MoTe2/MoSe2 bilayer was studied in HSE06 with r2SCAN's spin-orbit shift, where its calculated Eg(MoSe2) equals 1.795 eV and its calculated Eg(MoTe2) equals 1.367 eV.
Within r2SCAN+rVV10, Ni(001) on TiO2(001) (brookite type) is found to have an equilibrium interfacial distance d0 of 1.59 Å.